Computed values

Compound  System  Method  Remark  Centroid of the O K-edge absorption (over 528 to 548 eV, with 1 eV broadening, calibrated to ZnO's measured peak, mean over the 5 sites where it's bonded to 2 Ga and 1 Zn) [eV]  Centroid of the O K-edge absorption (over 528 to 548 eV, with 1 eV broadening, calibrated to ZnO's measured peak, mean over the 5 sites where it's bonded to 2 In and 1 Ga) [eV]  Centroid of the O K-edge absorption (over 528 to 548 eV, with 1 eV broadening, calibrated to ZnO's measured peak, mean over the 4 sites where it's bonded to 1 In and 2 Ga) [eV]  Centroid of the O K-edge absorption (over 528 to 548 eV, with 1 eV broadening, calibrated to ZnO's measured peak, mean over the 7 sites where it's bonded to 1 In, 1 Ga and 1 Zn) [eV]  Shift of the onset of the O K-edge absorption (relative to the same atom without the defect, mean over 32 sites) [eV]  Shift of the onset of the O K-edge absorption (relative to the same atom without the defect, lowest of 32 sites) [eV]
amorphous InGaZnO₄ with a low mass density of 5.53 g cm⁻³  O atom (of those within 4 Å) whose 1s level changes most at an O vacancy (charge 0)  r2SCAN with a full core hole  such values missed their lab check; a learned potential made the glass; some sites may ionize in a larger cell; some sites include a lasting rearrangement of the glass  538.76  538.36  538.69  538.62  -0.29  -1.24